{"compound": "the gas-phase ion-pair formation e⁻ + AlH2(iPr) → AlH(iPr)⁺ + H⁻ + e⁻", "method": "PBE0-D3(BJ)//ωB97X-D3(BJ)", "remark": "not checked against measurements", "0 K thermochemical limit for the reaction [eV]": 9.27}
{"compound": "I⁻ + NI2⁺ ion-pair channel of gas-phase NI3 under electron impact", "method": "r2SCAN-D4//ωB97X-D3(BJ)", "remark": "not checked against measurements; a ground state's spin is unsure", "0 K thermochemical limit for the reaction [eV]": 6.53}
{"compound": "Cl⁻ + NbOCl2⁺ ion-pair channel of gas-phase NbOCl3 under electron impact", "method": "r2SCAN-D4//ωB97X-D3(BJ)", "remark": "not checked against measurements", "0 K thermochemical limit for the reaction [eV]": 9.57}
{"compound": "gas-phase dissociative electron attachment e⁻ + Ru(allyl)(cod) → Ru(cod) + allyl⁻", "system": "cod: 1,5-cyclooctadiene", "method": "r2SCAN-D4//ωB97X-D3(BJ)", "remark": "not checked against measurements", "0 K thermochemical limit for the reaction [eV]": 2.41}